According to r2SCAN meta-GGA, the Ti-Ni-Al compound TiNi5Al2 (space group I4/mmm, no. 139) has a reflectance (450 nm) of 60 %, a reflectance (550 nm) of 60 %, a reflectance (633 nm) of 66 % and a reflectance (650 nm) of 65 %.
According to r2SCAN meta-GGA, the Y-Ru-Al compound YRuAl3 (space group Pm-3m, no. 221) has a reflectance (450 nm) of 47 %, a reflectance (550 nm) of 48 %, a reflectance (633 nm) of 49 % and a reflectance (650 nm) of 51 %.